Computed values

Within TASK on r2SCAN+rVV10 geometries, 2H-MoSe2 (P63/mmc) with Sb on 2.08% of the Se sites (6.7×10²⁰ cm⁻³) (bulk layered crystal, periodic array of neutral dopants, at the undoped r2SCAN+rVV10 lattice, no spin-orbit coupling) (remark: the same calculation in HSE06 missed its lab check) is found to have an optical effective mass along c (undoped host with as many holes in rigid bands) of 1.22 m_e and an optical effective mass perpendicular to c (undoped host with as many holes in rigid bands) of 0.854 m_e.